With ωB97M-V//ωB97X-D3(BJ), we obtain for the bimolecular gas-phase exchange Ta(CH3)3Cl2 + SiCl(CH3)3 → Ta(CH3)2Cl3 + Si(CH3)4 (remark: not checked against measurements) a H(products) − H(reactants) at 298 K of -39.1 kJ/mol, a ΔG of reaction at 100 °C and 1 bar of -34.3 kJ/mol, a ΔG of reaction at 200 °C and 1 bar of -33.4 kJ/mol, a ΔG of reaction at 300 °C and 1 bar of -32.6 kJ/mol and a ΔG of reaction at 400 °C and 1 bar of -31.9 kJ/mol. With r²SCAN on HSE06 geometries, we obtain for Ba replacing Hf in m-hafnia (charge -1, spin 1/2, about C1 symmetry, nucleus: O with 1 O at 2.04 Å and 4 Hf at 2.12 to 2.75 Å, with the most spin) (remark: this charge is never the stable one; in a test radical the isotropic part was over 25% off the all-electron value) an isotropic part of the ¹⁷O hyperfine tensor of -109 MHz and a ¹⁷O dipolar hyperfine coupling T (A∥ = a_iso + 2T) of -83.1 MHz. With RPBE on r²SCAN geometries, we obtain for Zr migration by the vacancy mechanism in NbN [P-6m2] (on Nb's site, paired with a vacancy of Nb) (remark: the same calculation in r2SCAN missed its lab check) an activation energy of diffusion at a fixed vacancy concentration of 2.58 eV. With r2SCAN, we obtain for Pb replacing Al in α-aluminum oxide [R-3c, #167] (M_tot = 1 μ_B at q = 0, M_tot = 0 μ_B at q = -1) (remark: such values missed their lab check) a spectral width of the emission at T = 0 K (e⁻ capture, initial q = 0) of 0.66 eV and a 0 K emission peak width (FWHM) for capture of a VBM hole by the -1 charge state of 0.61 eV. With r2SCAN, we obtain for Si on In's site next to a vacancy of In in zinc-blende InP [F-43m] (charge -1, C1 symmetry, local vibrational mode: the 3rd highest of 7) (remark: a nearby empty level may soften the modes too much) a harmonic vibrational wavenumber of 391 cm-1, a harmonic vibrational frequency (64-site supercell, single k-point) of 391 cm-1 and a harmonic frequency with the defect's ²⁸Si replaced by ³⁰Si of 384 cm-1. With HSE06, we obtain for Sc on Ga's site next to interstitial N in wurtzite GaN [P63mc] (charge 0, spin 1/2, about C1 symmetry, nucleus: N with 1 N at 1.34 Å, 1 Ga at 1.84 Å and 1 Sc at 2.01 Å, part of the defect and with the most spin) a ¹⁴N HFC principal value Aii (lowest in magnitude) of -6.11 MHz, an intermediate-magnitude principal value of the ¹⁴N hyperfine tensor of -7.99 MHz, an A(¹⁴N) principal value (largest in magnitude) of 87.2 MHz and a core-polarization correction to the ¹⁴N Fermi-contact hyperfine coupling of -31.5 MHz. With rev-vdW-DF2 + harmonic transition-state theory, we obtain for outward B diffusion at Ru(10-11) (1.5 boron atoms per square nanometer, reaching the best surface site from the best buried site no deeper than 2.15 Å) (remark: not checked against measurements; a host atom moved far off its site) a log₁₀ rate constant (s⁻¹) at 200 °C of 8.5, a log₁₀ rate constant (s⁻¹) at 300 °C of 9.3 and a log₁₀ rate constant (s⁻¹) at 400 °C of 9.9. With transition-state theory on PBEsol with r²SCAN+rVV10's prefactor, we obtain for an individual Pt adatom on Ir(111) at +1.5% (tensile) in-plane biaxial strain (remark: not checked against measurements) a single-path hopping rate in the most favourable direction at 25 °C of 8.2e+07 s⁻¹, a single-path hopping rate in the most favourable direction at 100 °C of 6e+08 s⁻¹, a single-path hopping rate in the most favourable direction at 250 °C of 5.8e+09 s⁻¹ and a single-path hopping rate in the most favourable direction at 400 °C of 2e+10 s⁻¹. Calculations on an additional boron atom in the amorphous Ni50Ta50 matrix (starting positions at the largest voids, after relaxation, mean over sites) with RPBE on r²SCAN geometries (remark: not checked against measurements; a learned potential made the glass) yield an incorporation energy with respect to bulk B of -0.90 eV and a transition-state solution energy for the easiest hop, relative to bulk boron of 0.16 eV. Calculations on the reaction O-H* + O-GaEt2* → (O)2GaEt* + C2H6 (later ligand exchange; following O-H* + GaEt3 → O-GaEt2* + C2H6; the grafted Ga is bonded to one O and one OH of the surface) on bixbyite-structure In2O3(111) surface hydroxylated with 3.4 bridge-bonded OH per nm² (1.78 nm² surface cell) with transition-state theory on rev-vdW-DF2//r²SCAN+rVV10 (remark: r2SCAN+rVV10 missed its lab check on barriers; a lower path may exist) yield a log10 of the rate coefficient for crossing the barrier, in s⁻¹, at 100 °C of -7.2, a log10 of the rate coefficient for crossing the barrier, in s⁻¹, at 200 °C of -2.8, a log10 of the rate coefficient for crossing the barrier, in s⁻¹, at 300 °C of 0.1 and a log10 of the rate coefficient for crossing the barrier, in s⁻¹, at 400 °C of 2.1. Calculations on the etch step (*NH)(*O)2SiF + HF(g) + H2O(g) → (*NH)(*O)SiF2 + *OH + H2O(g) (HF breaking the Si-O back bond, with H2O as the proton's relay; NH in place of one of the site's O neighbours) on low-cristobalite SiO2(101) carrying 4.9 single silanol (≡Si–OH) sites per nm² (1.63 nm² surface cell) with transition-state theory on r²SCAN+rVV10 (remark: this method missed its lab check on barriers; the products lie above the transition state) yield a log₁₀[k(25 °C)/s⁻¹] for reaction from the adsorbed complex of -10.5, a log₁₀[k(250 °C)/s⁻¹] for reaction from the adsorbed complex of -1.1 and a log₁₀[k(600 °C)/s⁻¹] for reaction from the adsorbed complex of 3.9. Calculations on gaseous Fe(OAc)2 (name: bis(acetato)iron) with G0W0@ωB97X-D3(BJ)//ωB97X-D3(BJ) (remark: not checked against measurements) yield a binding energy of occupied level 7, counted from the highest, with levels of like energy grouped of 11.8 eV, a binding energy of occupied level 8, counted from the highest, with levels of like energy grouped of 12.3 eV, a binding energy of occupied level 9, counted from the highest, with levels of like energy grouped of 12.5 eV, a binding energy of occupied level 10, counted from the highest, with levels of like energy grouped of 12.5 eV, a binding energy of occupied level 11, counted from the highest, with levels of like energy grouped of 13.2 eV and a binding energy of occupied level 12, counted from the highest, with levels of like energy grouped of 13.3 eV.